Q: What does SG4 give for a neutral Ge-on-V antisite (6-fold site) in V5GaGe2 [C2/c] (32-atom cell)?
A: The D(E) averaged from about 0.4 eV below to about 0.4 eV above EF is 0.831 states/eV per atom.

Q: What does DFT (r2SCAN) give for an Os dopant on a Ru site (Os_{Ru}) (site 2 of 2) in rhombohedral Mg3RuO6 [R-3, no. 148] (1 out of 4)?
A: The D(E) averaged from about 0.4 eV below to about 0.4 eV above EF is 0.207 states/eV per atom, the DOS spin polarization near EF is 91.18 %, the net magnetic moment of the simulation cell (spin only) is 8 μB and the largest atomic spin magnetic moment is 1.665 μB.

Task: estimate the DFT (PBEsol) result for the (100) surface of monoclinic K2CdCl4 [C2/m, no. 12] (17.2 Å thick film).
Answer: electron affinity χ 2.32 eV

Task: estimate the DFT (PBEsol) result for monoclinic Fe4PtNi [P2/m, no. 10].
Answer: average volume per atom 11.9 Å³/atom

Task: estimate the DFT (PBEsol) result for a Lu dopant on an Y site (Lu_{Y}) in tetragonal Y2Pt2Bi [P4/mbm, no. 127] (1 out of 12) (remark: doubtful).
Answer: D(E) averaged from about 0.4 eV below to about 0.4 eV above EF 0.412 states/eV per atom

Task: estimate the HSE12s result for hexagonal Zr4GaSnC2 [P-6m2, no. 187].
Answer: D(E) averaged from about 0.2 eV below to about 0.2 eV above EF 0.274 states/eV per atom

Q: What does GAM give for the (001) surface of tetragonal ScZrGe [P4/nmm, no. 129] (15.0 Å thick film)?
A: The surface energy γ is 0.76 J/m^2.

Task: estimate the vdW-DF-cx result for neutral antisite Cr on the Ca sublattice (Cr_{Ca}) in monoclinic Ca2Cr3O8 [C2/m, no. 12] (26-atom host supercell, chemical potentials taken from the elemental phases) (remark: doubtful: it includes the strain energy of another functional's geometry).
Answer: ΔEf 4.38 eV

Q: What does hybrid DFT (HSE06) give for orthorhombic WNiIrCo [Ama2, no. 40]?
A: The calculated band gap Eg is 0.00 eV.

Task: estimate the OFR2 result for monoclinic V5Al2 [C2/m, no. 12].
Answer: D(E) averaged from about 0.2 eV below to about 0.2 eV above EF 1.104 states/eV per atom

Q: What does r²SCAN+D3(BJ) give for a neutral O interstitial defect (O_{i}) in triclinic Mo3S3Se2Te [P1, no. 1] (36-atom host supercell, chemical potentials taken from the elemental phases)?
A: The ΔEf is 1.19 eV.

Q: What does DFT (LDA) give for the (10-10) surface of rhombohedral YScN2 [R-3m, no. 166] (6.7 Å thick film) (remark: doubtful: it includes the strain energy of another functional's geometry)?
A: The surface energy γ is 3.00 J/m^2.

Q: What does r²SCAN+D3(BJ) give for a Ca dopant on a Mo site (Ca_{Mo}) in 2H-MoSe2 (5.56% Ca substitution) (remark: doubtful: the moment doesn't fit the electron count, so bands are partly filled on this k-mesh)?
A: The net magnetic moment of the simulation cell (spin only) is 1.893 μB and the largest atomic spin magnetic moment is 0.246 μB.

Q: What does DFT (r2SCAN) give for the (11-20) surface of hexagonal HfN [P63/mmc, no. 194] (7.9 Å thick film)?
A: The ⟨dNN⟩ is 2.143 Å, the vertical distance between the film's topmost and bottommost nuclei is 6.274 Å and the minimum nearest-neighbour distance is 2.080 Å.

Q: What does DFT (r2SCAN) give for the (110) surface of orthorhombic Sr2Pd3 [Cmce, no. 64] (7.2 Å thick film)?
A: The surface energy γ is 1.04 J/m^2.

Task: estimate the hybrid DFT (HSE06) result for orthorhombic CaBi2O4 [Fdd2, no. 43].
Answer: calculated lowest direct band-gap energy E_dir 2.235 eV and direction-averaged hole mass mh (harmonic mean) 0.595 m0

Task: estimate the optB88-vdW result for the (11-20) surface of trigonal MgZn2O3 [P-3m1, no. 164] (6.0 Å thick film) (remark: doubtful: it includes the strain energy of another functional's geometry).
Answer: surface energy γ 2.08 J/m^2

Task: estimate the hybrid DFT (HSE06) result for a neutral vacancy on the Ga sublattice (V_{Ga}) (site 5 of 7) in triclinic InGa7P2As6 [P1, no. 1] (32-atom host supercell, chemical potentials taken from the elemental phases) (remark: doubtful: it includes the strain energy of another functional's geometry).
Answer: ΔEf 4.73 eV

Q: What does DFT (PBEsol) give for neutral antisite Ir on the Rh sublattice (Ir_{Rh}) in orthorhombic IrRh [Pmmn, no. 59] (simulation box of 32 atoms)?
A: The D(E) averaged from about 0.4 eV below to about 0.4 eV above EF is 1.067 states/eV per atom.

Q: What does DFT (PBEsol) give for a Ga dopant on a Nb site (Ga_{Nb}) in A15 Nb3In (1 out of 24)?
A: The D(E) averaged from about 0.4 eV below to about 0.4 eV above EF is 1.080 states/eV per atom.

Task: estimate the DFT (r2SCAN) result for a Br dopant on a Se site (Br_{Se}) in orthorhombic Ca4N2Se [Cmcm, no. 63] (1 out of 4).
Answer: cell parameter a 3.729 Å, b-axis lattice constant 12.25 Å, unit-cell parameter c 12.28 Å, mean dopant-site bond length (CN = 8) 3.165 Å and volume change per atom 0.933 %

Q: What does HSEsol give for tetragonal Cs2MoOF5 [I4mm, no. 107]?
A: The total magnetic moment per atom is 0.11 μ_B/atom.

Task: estimate the hybrid DFT (HSE06) result for the (010) surface of monoclinic Pd3Ni2 [C2/c, no. 15] (13.1 Å thick film) (remark: doubtful: it includes the strain energy of another functional's geometry).
Answer: surface energy γ 1.52 J/m^2

Q: What does TASK give for orthorhombic CdGePAs [I212121, no. 24]?
A: The calculated band gap Eg is 1.17 eV.

Q: What does HSE06+D3(BJ) give for monoclinic Nb2Sn3S7Se3 [Cm, no. 8]?
A: The calculated band gap Eg is 0.32 eV.

Task: estimate the hybrid DFT (HSE06) result for a Pd dopant on a Zn site (Pd_{Zn}) in monoclinic Ba2ZnO3 [C2/c, no. 15] (1 out of 4).
Answer: cell parameter a 5.795 Å, b-axis lattice constant 11.45 Å, unit-cell parameter c 12.73 Å, mean dopant-site bond length (CN = 4) 2.077 Å and volume change per atom 0.543 %

Q: What does DFT (PBEsol) give for the (001) surface of tetragonal HfVGe [P4/nmm, no. 129] (14.4 Å thick film)?
A: The work function Φ is 3.08 eV.

Q: What does DFT (LDA) give for trigonal YScCu2O4 [P-3m1, no. 164]?
A: The calculated largest energy gap near the Fermi level is 2.510 eV and the calculated energy gap between occupied and unoccupied states is 2.510 eV.

Q: What does hybrid DFT (HSE06) give for triclinic Cu6As2PS7 [P1, no. 1] (dopants on nearby sites) (remark: doubtful: it includes the strain energy of another functional's geometry)?
A: The E(pair) − E(isolated defects) is -0.411 eV.

Task: estimate the DFT (PBEsol) result for a neutral vacancy on the Te sublattice (V_{Te}) (site 2 of 5) in monoclinic CdZn5SeTe5 [Cm, no. 8] (simulation box of 36 atoms).
Answer: mean outward displacement of first-shell atoms from the defect site -0.313 Å and maximum host-atom displacement 1.422 Å

Task: estimate the PBEsol+D3(BJ) result for the (11-20) surface of GaAlNP [P3m1] (3.5 Å film).
Answer: E_vac − E_VBM 5.68 eV

Task: estimate the rMS-RPBEl result for tetragonal NiBiO4 [I41md, no. 109] (remark: doubtful: it includes the strain energy of another functional's geometry).
Answer: formation energy per atom -0.57 eV per atom